Simulation summary

## ZrTaW2Si8 (space group C222)
GGA-PBEsol results
electronic density of states near the Fermi level (within about 0.4 eV): 0.340 states/eV per atom

## CuRu2P2I2 (space group F-43m), ε_[111] = +1%, uniaxial
RPBE results
electronic density of states near the Fermi level (within about 0.4 eV): 0.437 states/eV per atom